Simulation summary

Within HSE06+D3(BJ), oxygen-site selenium (Se_O) (site 1 of 2) in MoO₂ (molybdenum(IV) oxide) in R3m (1 in 24) (remark: doubtful: it includes the strain energy of another functional's geometry) is found to have a ΔE_sub of 2.43 eV.
Mn substituting for Ge (site 2 of 3) in CaGeO3 wollastonite in P-1 (1 in 6) was studied in LDA (remark: doubtful: it includes the strain energy of another functional's geometry), where its ΔE_sub equals 1.27 eV.
Within rVV10, manganese-site gallium (Ga_Mn) in MnTe₂ (manganese ditelluride) in P3̄m1 (1 in 9) is found to have a ΔE_sub of 0.34 eV.
Within PBEsol, carbon-site phosphorus (P_C) (site 2 of 2) in 4H-carborundum in P6₃mc (1 in 16) (remark: doubtful) is found to have a ΔE_sub of 2.64 eV.
Within MS-PBEl, aluminum-site tin (Sn_Al) (8-fold site) in Ag2 Al9 Ca3 in C2/m (1 in 18) (remark: doubtful: it includes the strain energy of another functional's geometry) is found to have a ΔE_sub of -0.04 eV.
Cr substituting for Ti in rock-salt TiC in Fm-3m (1 in 16) was studied in HSE06, where its ΔE_sub equals 3.90 eV.
Zirconium-site titanium (Ti_Zr) (next to 1 S and 5 Se) in ordered Hf₀.₅Zr₀.₅S₀.₇₅Se₁.₂₅ in Pm (1 in 4) was studied in rVV10, where its ΔE_sub equals 0.82 eV.
Selenium-site rhodium (Rh_Se) (site 1 of 3) in HfSe₃ (hafnium triselenide) in P2₁/m (1 in 24) was studied in r2SCAN+D3(BJ), where its ΔE_sub equals 1.79 eV.
Within LDA, sulfur-site chlorine (Cl_S) (next to 2 In and 1 Sc) in In1 S3 Sc1 in Cc (1 in 18) (remark: doubtful: it includes the strain energy of another functional's geometry) is found to have a ΔE_sub of 0.09 eV.
Within PBEsol, tellurium-site selenium (Se_Te) (5-fold site) in Ge2 Sb1 Te4 in P1̄ (1 in 20) is found to have a ΔE_sub of -0.17 eV.
As substituting for Se (site 5 of 5) in In3Ga5Se5S3 in P3m1 (1 in 15) was studied in BEEF-vdW (remark: doubtful: it includes the strain energy of another functional's geometry), where its ΔE_sub equals 1.85 eV.
Within PBEsol, magnesium-site copper (Cu_Mg) in Mg2 Pd1 Zn5 in I4/mmm (1 in 8) (remark: doubtful: the k-mesh, or the interpolation on it, may be too coarse) is found to have a ΔE_sub of 0.06 eV.
Indium-site silicon (Si_In) (site 1 of 3) in In5 Sn3 in P4/mmm (1 in 20) was studied in r2SCAN (remark: doubtful), where its ΔE_sub equals 1.22 eV.
Aluminum-site silicon (Si_Al) in Al1 Ga4 Rh1 in I4/mcm (1 in 4) was studied in r2SCAN, where its ΔE_sub equals 0.50 eV.
Potassium-site strontium (Sr_K) in Ge1 K1 Te3 in P1̄ (1 in 6) was studied in r2SCAN, where its ΔE_sub equals -0.89 eV.
Within PBEsol, germanium-site gallium (Ga_Ge) (next to 1 C) in ordered Ge₂.₅Si₄.₅C in Pmm2 (1 in 20) is found to have a ΔE_sub of 0.20 eV.